Calculated properties

When Rh in place of one Al atom 2.2 Å below the Al/Rh-terminated RhAl(110) surface is calculated with rev-vdW-DF2, the height of Rh relative to the top atomic plane of the clean surface is -2.14 Å, the off-site relaxation distance of rhodium is 0.04 Å, the nearest Rh–Rh distance for the Rh atom is 2.58 Å, the distance from the rhodium atom to its nearest aluminum neighbor is 2.92 Å, the Bader charge of the rhodium atom is -0.27 e and the largest host-lattice atomic displacement u_max is 0.12 Å.
When a single rhodium solute atom on a substitutional site 2.2 Å below the (0001) surface of titanium is calculated with rev-vdW-DF2 (remark: magnetic, but relaxed without spin), the height of Rh relative to the top atomic plane of the clean surface is -2.41 Å, the off-site relaxation distance of rhodium is 0.24 Å, the distance from the rhodium atom to its nearest titanium neighbor is 2.55 Å, the Bader charge of the rhodium atom is -2.12 e and the largest host-lattice atomic displacement u_max is 0.46 Å.